FeAuSi2 (#31) by PET-OMat-S (machine-learned potential) → bulk modulus K 144 GPa
LiMgPdHg (F-43m) by optB86b-vdW → formation energy from the elements -0.45 eV atom⁻¹
In4B4As3Sb5 (#25), +0.75% axial strain in the [100] direction by r2SCAN → density of states within about 0.4 eV of the Fermi energy 0.144 states/eV per atom, strain-induced change in total energy 0.291 meV atom⁻¹, uniaxial tensile stress (negative in compression) 0.559 GPa
Os (#194), external pressure of 6 GPa by PBE → ρ_0λ within the basal plane 6.413 10⁻¹⁶ Ω m², ρλ along the c-axis 4.345 10⁻¹⁶ Ω m²
Hf2ZrTiO8 (#121) by LDA → calculated lowest direct bandgap 3.432 eV
NiRu2Al3 (#164) by PBE → ρλ along the c-axis 17.00 10⁻¹⁶ Ω m²
WMoO6 (P4/nmm) by SCAN (remark: doubtful) → hole effective mass (harmonic mean over directions) 1.545 m0
w-BN (P63mc) by PBEsol0 → calculated VBM–CBM gap 7.18 eV; vs experiment: BN (phase not stated): band gap = 6.4 eV (300 K, indirect)